Computed values

Q: What does r2SCAN give for ZnCd5W2N8 [P1]?
A: The hole mass (harmonic mean over directions) is 1.289 m_e and the energy of mixing from Zn3WN4 and Cd3WN4 in the Pmn21 structure is 4.978 meV/atom.

Task: estimate the HSE06 result for the (11-20) surface plane of HgCd2S2Se [P3m1] (4.2 Å thick film).
Answer: calculated smallest direct gap 2.655 eV

Task: estimate the r2SCAN+rVV10 result for W2MoReS8 [Pmm2].
Answer: volume 18 Å³/atom

Q: What does LDA give for a neutral As-on-Ga antisite defect (As_Ga) in In2GaAs3 [Cm] (-1% biaxial strain in the (001) plane, 30-atom supercell)?
A: The calculated widest gap near the Fermi level is 0.350 eV and the calculated gap between filled and empty levels is 0.350 eV.

Q: What does r2SCAN give for γ′-Cu3Al?
A: The density of states within about 0.2 eV of the Fermi level is 0.300 states/eV per atom.

Task: estimate the PBEsol result for In4AlP4As [R3m].
Answer: electron effective mass 0.06 m_e

Q: What does LDA give for a Sn dopant on a Sc site (Sn_Sc) in ScGaO3 [R3c] (25% Sn doping) (remark: doubtful)?
A: The net spin moment of the cell is 0.439 μB and the largest spin moment on one atom is 0.148 μB.

Task: estimate the HSE06@PBE result for the (11-20) surface of GaAlN2 [P3m1] (4.8 Å film).
Answer: electron affinity 3.6 eV

Task: estimate the SevenNet-l3i5 (machine-learned potential) result for Ge2SnSi3N8 [C2].
Answer: volume 11 Å³/atom

Q: What does HSE03 give for anduoite (RuAs2)?
A: The calculated band gap is 0.9 eV.
Experimentally, it has an optical gap of 0.8 eV (300 K, direct, approximate).

Task: estimate the PBEsol result for a neutral N vacancy defect (Vac_N) (next to 3 In and 3 Y) in YIn2N3 [P-3m1] (supercell size: 24 atoms) (remark: doubtful: the moment doesn't fit the electron count, so bands are partly filled on this k-mesh).
Answer: net spin moment of the cell 0.625 μB and largest spin moment on one atom 0.022 μB

Task: estimate the SevenNet-0 (machine-learned potential) result for the (100) surface of NaAs [P212121] (8.9 Å film).
Answer: surface energy 0.3 J/m2

Task: estimate the PBEsol result for the (100) surface plane of TaWO4 [Cmmm] (14.0 Å thick film).
Answer: density of states within about 0.2 eV of the Fermi level 0.466 states/eV per atom

Task: estimate the PBEsol result for Mg3CdO4 [P-43m].
Answer: formation energy -2.2 eV/atom

Task: estimate the PBE result for a neutral C vacancy defect (Vac_C) (site 4 of 4) in C4Si [R-3m] (supercell size: 70 atoms) (remark: doubtful: the moment doesn't fit the electron count, so bands are partly filled on this k-mesh).
Answer: net spin moment of the cell 2.444 μB and largest spin moment on one atom 0.321 μB

Q: What does HSE06@PBE give for a neutral Zn-on-Be antisite (site 2 of 2) in Be2ZnCd3Te6 [P1] (36-atom cell)?
A: The calculated widest gap near the Fermi level is 2.241 eV and the calculated gap between filled and empty levels is 2.241 eV.

Q: What does PBE give for In2ScSbSe3Te3 [Imm2] (remark: doubtful: it includes the strain energy of another functional's geometry)?
A: The formation energy is -0.4 eV/atom.

Task: estimate the SevenNet-l3i5 (machine-learned potential) result for the (001) surface plane of InGaBi2 [P42/nmc] (14.8 Å thick film).
Answer: surface energy 0.1 J/m2

Q: What does LDA give for the (11-20) surface plane of AgInSe2 [P3m1] (6.4 Å thick film)?
A: The ionization potential is 5.4 eV.

Task: estimate the PBE0 result for a 2D sheet of SnBiSbSe4 [R3m] (1 layer thick) (remark: doubtful).
Answer: electron affinity 4.7 eV

Q: What does PBEsol give for a film, in (110) orientation, of TaC (~9 Å thick, outermost Ta replaced by Hf)?
A: The work function is 3.4 eV.

Task: estimate the PBEsol result for an Al dopant on a Ga site (Al_Ga) in D019 Fe3Ga (site fraction 1/6).
Answer: lattice constant a 5.096 Å, lattice constant c 4.112 Å, mean distance from the doped site to its 12 nearest neighbours 2.557 Å and change in volume per atom 0.109 %

Task: estimate the PBE result for the (11-20) surface plane of Cd2Mn3Te5 [R3m] (6.8 Å thick film) (remark: not the ground state; doubtful: it includes the strain energy of another functional's geometry).
Answer: surface energy 0.3 J/m2

Q: What does PBEsol give for CoPtSi2 [P21]?
A: The density of states within about 0.2 eV of the Fermi level is 0.394 states/eV per atom.

Task: estimate the r2SCAN result for a Co dopant on a Ni site (Co_Ni) in AgNiAl [I4mm] (site fraction 1/9).
Answer: density of states within about 0.4 eV of the Fermi level 0.373 states/eV per atom, spin polarisation near the Fermi level -3.24 %, net spin moment of the cell 1.478 μB and largest spin moment on one atom 1.444 μB

Q: What does PBEsol give for Cs2TiPCl [P-6m2]?
A: The density of states within about 0.2 eV of the Fermi level is 0.550 states/eV per atom, the spin polarisation near the Fermi level is 82.51 % and the largest spin moment on one atom is 1.238 μB.

Task: estimate the PET-OMat-S (machine-learned potential) result for the (100) surface plane of Ni3Fe [I4/mmm] (3.5 Å thick film).
Answer: surface energy 2.4 J/m2

Q: What does PBE give for a neutral Al vacancy in GaAlSb2 [C2/m] (32-atom cell)?
A: The density of states within about 0.4 eV of the Fermi level is 0.412 states/eV per atom.

Task: estimate the PBE result for the (100) surface plane of Ni2InSb [Pmn21] (7.7 Å thick film).
Answer: density of states within about 0.2 eV of the Fermi level 0.578 states/eV per atom

Q: What does PBEsol give for a neutral O vacancy defect (Va_O) (next to 1 Co, 3 Li and 2 V) in Li3Co2VO6 [C2/m] (24-atom supercell, referenced to the pure elements)?
A: The formation energy is 4.4 eV.

Task: estimate the r2SCAN+SOC result for NbW2ZrSi4 [Pm] (remark: doubtful: it includes the strain energy of another functional's geometry).
Answer: formation energy -0.3 eV/atom

Q: What does r2SCAN+rVV10 give for a 2D sheet of alpha-V2O5 [Pmmn] (number of layers: 2)?
A: The ionization potential is 9.1 eV.